Computed values

Q: What does SCAN0 give for CuF<sub>5</sub>Hg (C2/m, No. 12) (remark: doubtful)?
A: The computed largest E<sub>g</sub> near the Fermi energy is 3.520 eV.

Task: estimate the DFT-HSE06 result for P substituting for As in In2Ga5As2Sb5 (Imm2) (1 in 4).
Answer: computed largest E<sub>g</sub> near the Fermi energy 0.308 eV and computed E<sub>LUMO</sub> − E<sub>HOMO</sub> 0.308 eV

Task: estimate the DFT-HSE06 result for As substituting for S (next to 4 Bi) in SrBi2S4 (Cmcm) (12.5% As).
Answer: computed largest E<sub>g</sub> near the Fermi energy 0.574 eV, computed E<sub>LUMO</sub> − E<sub>HOMO</sub> 0.574 eV and net magnetic moment of the simulation cell (spin only) 1 μ_B

Task: estimate the DFT-HSE06 result for Mo<sub>Li</sub><sup>×</sup> (site 1 of 2) in LiMoS<sub>2</sub> (P-1, No. 2) (32-atom supercell).
Answer: computed largest E<sub>g</sub> near the Fermi energy 0.972 eV, computed E<sub>LUMO</sub> − E<sub>HOMO</sub> 0.972 eV, net magnetic moment of the simulation cell (spin only) 1 μ_B and maximum local spin moment 0.723 μ_B